Calculated properties

When P_Pd (q = 0) in BaPdCu₅P₂ in P4/mmm (simulation box of 36 atoms) is calculated with DFT (r2SCAN), the mean outward shift of the defect site's first shell of neighbours is -0.094 Å and the largest shift of a host atom is 0.197 Å.

We ran HISS on the (001) surface of Cd2SSe in Pmmn (7.8 Å film) and found that its electron affinity is 4.61 eV.